Simulation summary

ωB97X-D3(BJ) run on gaseous Sc(OH)3⁻, doublet, anion of: trihydroxoscandium finished: zero-point vibrational energy = 0.968 eV, min. harmonic vib. freq. = 122 1/cm, maximum harmonic wavenumber ν̃_max = 3967 1/cm
ωB97X-D3(BJ) run on gaseous Hf(MeCp)Me(OMe), name: methoxo(methyl)(methylcyclopentadienyl)hafnium finished: zero-point vibrational energy = 5.115 eV
ωB97X-D3(BJ) run on gaseous HfCl3(OAc)⁺, doublet, cation of: (acetato)trichlorohafnium finished: zero-point vibrational energy = 1.500 eV
ωB97X-D3(BJ) run on gaseous SeH(tBu), name: (tert-butyl)hydridoselenium finished: zero-point vibrational energy = 3.548 eV
ωB97X-D3(BJ) run on gaseous SnCl2(OH)2⁺, doublet, cation of: dichlorodihydroxotin finished: zero-point vibrational energy = 0.790 eV, min. harmonic vib. freq. = 102 1/cm, maximum harmonic wavenumber ν̃_max = 3747 1/cm
ωB97X-D3(BJ) run on gaseous SO⁻, doublet, anion of: sulfur monoxide finished: zero-point vibrational energy = 0.060 eV, harmonic frequency = 962 1/cm
ωB97X-D3(BJ) run on gaseous RhH(PF3)⁺, doublet, cation of: hydrido(trifluorophosphine)rhodium finished: zero-point vibrational energy = 0.499 eV, min. harmonic vib. freq. = 145 1/cm, maximum harmonic wavenumber ν̃_max = 2278 1/cm
ωB97X-D3(BJ) run on gaseous CoBr2⁻, triplet, anion of: cobalt dibromide finished: zero-point vibrational energy = 0.041 eV
ωB97X-D3(BJ) run on gaseous CoCl2Br, name: bromodichlorocobalt finished: zero-point vibrational energy = 0.093 eV
ωB97X-D3(BJ) run on gaseous GaMe2(tBu)⁻, doublet, anion of: (tert-butyl)dimethylgallium (remark: the ion is at best metastable) finished: zero-point vibrational energy = 5.178 eV
ωB97X-D3(BJ) run on gaseous Si(iBu)F2⁺, singlet, cation of: difluoro(isobutyl)silicon finished: zero-point vibrational energy = 3.517 eV
ωB97X-D3(BJ) run on gaseous ZrCpH2⁻, triplet, anion of: (cyclopentadienyl)dihydridozirconium finished: zero-point vibrational energy = 2.484 eV